Computed values

1. amorphous InGaZnO4 with a low mass density of 5.24 g cm⁻³, Ga atom (neighbours O at 1.84, 1.87 and 1.96 Å; nearest metal Ga at 3.03 Å; 1.75 Å from the defect) with the most spin in its sphere at an O vacancy (charge +1; the missing O was bonded to 2 Ga and 1 Zn; nearest metals Ga at 1.8 Å, Zn at 2.1 Å, Ga at 2.7 Å, Zn at 3.1 Å and Zn at 3.6 Å): r2SCAN meta-GGA (remark: a learned potential made the glass; this form is never the stable one in HSE06) l = 0 component of the spin population in the atom's PAW augmentation sphere 0.140 electrons, p-orbital spin population in the atom's PAW sphere 0.121 electrons, l = 2 spin population in the atom's PAW augmentation sphere 0.002 electrons
2. a-In–Ga–Zn–O with cation ratio In:Ga:Zn = 1:1:4, In atom (neighbours O at 2.10, 2.11, 2.12, 2.12 and 2.18 Å; nearest metal Zn at 2.98 Å; 4.72 Å from the defect) at an O vacancy (charge +1; the missing O was bonded to 4 Zn; nearest metals Zn at 1.8 Å, Zn at 1.9 Å, Zn at 2.0 Å, Zn at 3.0 Å and Zn at 3.3 Å): LAK on r²SCAN geometries (remark: a learned potential made the glass; it may ionize in a larger cell; this form is never the stable one in HSE06) l = 0 component of the spin population in the atom's PAW augmentation sphere 0.005 electrons, p-orbital spin population in the atom's PAW sphere 0.000 electrons, l = 2 spin population in the atom's PAW augmentation sphere 0.001 electrons
3. amorphous Ga2O3 (a-Ga2O3), Ga atom (neighbours O at 1.82, 1.84, 1.84 and 1.87 Å; nearest metal Ga at 3.06 Å; 4.54 Å from the defect) at an O vacancy (charge +1; the missing O was bonded to 3 Ga; nearest metals Ga at 1.7 Å, Ga at 2.5 Å, Ga at 2.6 Å, Ga at 3.6 Å and Ga at 3.6 Å): LAK on r²SCAN geometries (remark: a learned potential made the glass; this form is never the stable one in HSE06) l = 0 component of the spin population in the atom's PAW augmentation sphere 0.002 electrons, p-orbital spin population in the atom's PAW sphere 0.002 electrons, l = 2 spin population in the atom's PAW augmentation sphere 0.001 electrons